{"formula": "rocksalt MgO", "case": "Ga_Mg-Sc_Mg complex, charge -1, spin 1/2, about C2v symmetry, nucleus: Mg with 6 O at 2.09 to 2.16 Å, 2.88 Å from the atom with the most spin, mean of 4 alike", "xc": "HSE06", "remark": "the isotropic part lacks core polarization", "principal ²⁵Mg hyperfine value (smallest in size) [MHz]": -0.75, "principal ²⁵Mg hyperfine value (middle in size) [MHz]": -0.84, "principal ²⁵Mg hyperfine value (largest in size) [MHz]": -2.10}
{"formula": "monoclinic HfO₂", "case": "Mg_Hf-Ta_Hf complex, charge 0, spin 1/2, about C1 symmetry, nucleus: Mg with 6 O at 2.01 to 2.25 Å, part of the defect, 2.16 Å from the atom with the most spin", "xc": "HSE06", "remark": "this charge is never the stable one; the isotropic part lacks core polarization", "principal ²⁵Mg hyperfine value (smallest in size) [MHz]": 1.54, "principal ²⁵Mg hyperfine value (middle in size) [MHz]": 2.28, "principal ²⁵Mg hyperfine value (largest in size) [MHz]": 2.31}